Crystal; Symmetry; System; Theory; Remark; Result
TiNBr; R-3m; -; TASK; -; hole mass (harmonic mean over directions) 1.249 m_e
BaAsO3; Fm-3m, #225; -; DFT (PBEsol); doubtful; hole mass (harmonic mean over directions) 0.638 m_e
gallium dibromide; Cm, #8; -; DFT (r2SCAN); -; hole mass (harmonic mean over directions) 0.692 m_e
C10H9N3; P-1, #2; at 1 GPa; rVV10; -; hole mass (harmonic mean over directions) 2.812 m_e
InBN2; R3m; -; SCAN; -; hole mass (harmonic mean over directions) 0.353 m_e
SnPb5S3Te3; P3m1, #156; +1.2% uniaxial strain along [0001]; DFT (r2SCAN); -; "hole mass (harmonic mean over directions) 0.187 m_e; energy relative to the unstrained cell 0.566 meV/atom; uniaxial stress, positive in tension 0.523 GPa"
GaAlAs2; P-4m2; -; DFT (LDA); -; hole mass (harmonic mean over directions) 0.158 m_e
Bi4SnS7; P-3m1, #164; -; rev-vdW-DF2; doubtful; hole mass (harmonic mean over directions) 0.446 m_e